Simulation summary

TiN (space group Fm-3m), open step along [11-2] on the Ti-ended (111) surface, unreconstructed, one layer high, from the vicinal (375) surface with terraces 7.4 Å wide, lowest-energy edge termination in PBEsol at midway chemical potentials, whose least coordinated atom is Ti with 3 neighbours, with 1 more N atom per period than the crystal and its terraces would have
functional: LDA on rescaled PBEsol geometries
remark: the same calculation in r2SCAN+rVV10 missed its lab check; the unreconstructed terrace may be unstable against steps
E_step per period (μ halfway between the pure-element limits): -964 meV
step energy per unit length at chemical potentials midway between the pure-element limits: -188.3 meV/Å
step formation energy per period in the Ti-rich limit (μ_Ti of pure Ti): 1214 meV
step formation energy per period in the N-rich limit (μ_N of pure N): -3143 meV

Co (space group P63/mmc), step along [0001] on the (10-10) surface, unreconstructed, terrace ending in a close pair of planes, one layer high, from the vicinal (4-1-30) surface with terraces 8.6 Å wide, second lowest-energy edge termination in PBEsol, whose least coordinated atom is Co with 5 neighbours
functional: RPBE on rescaled PBEsol geometries
remark: the same calculation in r2SCAN+rVV10 missed its lab check
formation energy per step-edge period: 906 meV
step energy per unit length: 222.8 meV/Å

Pt (space group Fm-3m), step edge parallel to [011] between (100) terraces, unreconstructed, one layer high, from the vicinal (7 -1 1) surface with terraces 9.7 Å wide
functional: r²SCAN+rVV10 on rescaled PBEsol geometries
remark: this method missed its lab check; not converged with the slab's thickness or the k-mesh
formation energy per step-edge period: 32 meV
step energy per unit length: 11.6 meV/Å